First-principles data

Crystal & Symmetry & Theory & Maximum on-site magnetic moment [μB] & Magnetization [T] & Modulus of the electron spin polarization P(E$_{F}$) [%] & Energy of the lowest non-ferromagnetic order relative to the ferromagnetic state [meV per magnetic atom] \\
\hline
MnN$_{2}$Ti & No. 13 & DFT (r2SCAN) & 3.91 & 0.00 & 0.0 & -69 \\